MgRh<sub>2</sub>Zn<sub>3</sub>Si<sub>2</sub> (space group P3m1) was studied in PET-OMat-S (machine-learned potential) (remark: without LO-TO splitting), where its highest-frequency Γ mode without LO–TO splitting equals 356 cm^-1.